Q: What does DFT-PBEsol give for CrFe3 (space group Pmmn) (remark: without LO-TO splitting)?
A: The top optical phonon is 308 cm⁻¹.

Q: What does PET-MAD-S 1.6 (machine-learned potential) give for In4SnTe4 (space group Pa-3) (remark: without LO-TO splitting)?
A: The top optical phonon is 187 cm⁻¹.

Q: What does DFT-r2SCAN give for SrSnF6 (space group R-3m) (remark: without LO-TO splitting)?
A: The top optical phonon is 601 cm⁻¹.

Q: What does rVV10 give for C5H5BrIN (space group P2_1/m) (remark: without LO-TO splitting)?
A: The top optical phonon is 3154 cm⁻¹.